First-principles data

With PBEsol+SOC, we obtain for PrCoCuB2 (space group F222) (remark: doubtful: the cell and its end members may not have kept one structure) an energy of mixing from PrCo2B2 and PrCu2B2 in the I4/mmm structure of 133.4 meV/atom.